{"formula": "orthorhombic H4 K1 Mg1 Rb1", "sg": "Cmcm, no. 63", "xc": "r2SCAN", "nearest neighbours (Mg–H) [Å]": 1.97, "nearest neighbours (K–H) [Å]": 2.81, "nearest neighbours (Rb–H) [Å]": 2.89}
{"formula": "PbNi(SO4)2", "sg": "C2/m", "xc": "r²SCAN+U shifted to the HSE06 gap", "refractive index at long wavelengths": 1.75, "electronic permittivity": 3.07, "refractive index at 589 nm": 1.77, "birefringence at long wavelengths": 0.044, "birefringence at 589 nm": 0.045, "Abbe number": 51}